First-principles data

formula & space group & theory & result \\
\hline
Cu₂In₃Sn & R3m & r2SCAN & transport spin polarisation P_t (negative for minority spin) 0.00 %; minimum plasma frequency over all directions 7.56 eV; ħω_p (largest principal component) 7.60 eV; ρλ product 10.4 10⁻¹⁶ Ω m²; resistivity × electron MFP, best axis 10.3 10⁻¹⁶ Ω m²; resistivity × electron MFP, worst axis 10.6 10⁻¹⁶ Ω m² \\
K₅Na₂LiSi₈ & P2₁2₁2₁ & r2SCAN & net magnetization 0.00 μB per atom \\